Compound, Case, Functional, Remark, Result
180° domain wall on (10-10) in R3c LiNbO3, "X-oriented 180° domain wall, biaxially strained by +3% transverse to the polar axis", r2SCAN+rVV10, not checked against measurements, change in polarization across the wall 155.9 μC/cm²; expansion across the wall -1 pm; largest Bloch-like polar displacement in the wall 0.000 Å
180° wall between polar domains on the (11-20) plane of wurtzite AgI, "armchair domain wall between opposite polarities, -3% biaxial strain transverse to the polar axis", r²SCAN, not checked against measurements, change in polarization across the wall 48.8 μC/cm²
180° wall between polar domains on the (10-10) plane of wurtzite CuBr, "m-plane IDB*, -3% basal-plane biaxial strain", r²SCAN, not checked against measurements, change in polarization across the wall 67.6 μC/cm²
180° DW on (010) in o-HfO2 (Pca21), "with the tetragonal pattern reversed and the polar layers in register, which is locally Pbca, strained across the polar axis by -3% along a and 0% along b", r²SCAN, not checked against measurements, change in polarization across the wall (with oxygen crossing the cation plane) 136.6 μC/cm²
180° DW on (010) in o-ZrO2 (Pca21), "Pbca-like wall (tetragonal pattern reversed, polar layers in register), -2% biaxial strain across the polar axis", r²SCAN, not checked against measurements, change in polarization across the wall (with oxygen crossing the cation plane) 130.9 μC/cm²
the 180° domain wall on (100) in polar orthorhombic (Pca21) Hf0.5Zr0.5O2, "with the tetragonal pattern reversed and the polar layers shifted by half a cell, cations ordered in planes that alternate along c", r2SCAN+rVV10, not checked against measurements, change in polarization across the wall (with oxygen staying in its cation tetrahedron) 107.8 μC/cm²; expansion across the wall -12 pm